Calculated properties

CaNi3ZnAl (P2/m) by PBEsol => θ_D from elastic constants 430.9 K
CdLiAgO2 (C2/m) by PBEsol => wavenumber of the lowest-lying optical phonon at the Brillouin zone centre (negative if imaginary) -62.54 cm^-1
Sn3CdSe4 (Pm-3m) by PET-OMAD-S (machine-learned potential) => bulk modulus B 51 GPa
Al2PAsO8 (Cmmm), +2.4% shear strain between [001] and [100] by PET-MAD-S 1.6 (machine-learned potential) => wavenumber of the lowest-lying optical phonon at the Brillouin zone centre (negative if imaginary) 194.8 cm^-1
TiVNi2Si4 (P4/mmm) by HSE06 => heat of formation -0.5 eV per atom
high-pressure clinoenstatite (magnesium metasilicate), -2.25% biaxial strain in the (001) plane, other dimensions held by PET-OMat-S (machine-learned potential) => E(ε) − E(0) 8.636 meV per atom, average in-plane stress (tensile positive) -6.302 GPa
Cu3PtCa2 (R-3m) by PBEsol (remark: without LO-TO splitting) => highest optical phonon frequency at Γ 228 cm^-1
AlIn3Sc3N7 (R3m) by LAK => hole effective mass (harmonic mean over directions) 0.564 m_0
RhTi3 (Pm-3n), on the lattice of Ti3Au by r²SCAN => average nearest-neighbor distance 2.617 angstrom, mean distance between the rhodium site and the 12 closest atoms 2.843 angstrom
B1 indium(II) selenide by LDA => heat of formation -0.5 eV per atom; vs experiment: InSe (phase not stated): formation enthalpy = -118 kJ/mol (298.15 K)
CuMoFr2I6 (Fm-3m), at 1 GPa by WC (remark: not the ground state) => computed bandgap energy 0.0 eV
Al2Cu3Ag2 (C2/m), -3% uniaxial strain along [001], other dimensions held by r²SCAN-L => density of states within about 0.2 eV of the Fermi energy 0.263 states/eV per atom